{"compound": "Mo5Ir", "space_group": "Cmmm", "method": "r2SCAN", "D_calc [g/cm^3]": 12.01, "⟨dNN⟩ [Å]": 2.687, "unit cell dimension a [Å]": 4.457, "cell length b [Å]": 9.372, "unit-cell edge length c [Å]": 4.447, "⟨d⟩ from the Mo site to its 8 NNs [Å]": 2.714}
{"compound": "Zn4GaSn", "space_group": "Pmmm", "method": "SG4", "density of states within about 0.2 eV of the Fermi energy [states/eV per atom]": 0.323}